DFT results

RuMgSbO6 [No. 102]
functional: DFT-r2SCAN
maximum phonon frequency: 791 cm⁻¹
arithmetic mean of the phonon frequencies: 404 cm⁻¹
Debye temperature from the mean phonon frequency: 775 K
widest phononic band gap: 17 cm⁻¹
ZPE: 75.2 meV per atom
isochoric specific heat capacity (298 K): 0.473 J/(g K)

Ag3LaS3 [No. 148]
functional: r2SCAN + spin-orbit coupling
intrinsic σ/τ along the a axis at 900 K: 0.00032 ×10¹⁸ per Ω m s
σcc/τ at zero doping and T = 900 K: 0.00042 ×10¹⁸ per Ω m s